| compound | space group | case | functional | remark | result |
|---|---|---|---|---|---|
| GaInN$_2$ | No. 156 | - | DFT-PBEsol | without LO-TO splitting | top zone-centre optical mode 679 cm^-1 |
| hexagonal Li3P | P63/mmc | -1% biaxial strain in the (0001) plane | GW (G0W0@PBE) | - | computed min. direct gap 2.949 eV |
| IrO2 | P42/mnm | - | PBE+SOC | - | density of states within about 0.2 eV of the Fermi energy 0.459 states/eV per atom |
| TaMoCS | P3m1 | - | RPBE | doubtful: it includes the strain energy of another functional's geometry | E$_{form}$ -0.3 eV atom⁻¹ |